Computed values

hydrogen interstitial close to the amorphous Al2O3/amorphous InGa3Zn2O8 interface, site in a-InGa3Zn2O8 at 3.0 Å from interface no. 2, bound to 1 O in the +1 state and to 1 Ga plus 1 In in the -1 state by HSE (remark: one site in one model; shallow levels aren't counted; its depth differs with its charge) → lowest-formation-energy charge state across the whole amorphous InGa3Zn2O8 band gap 1 e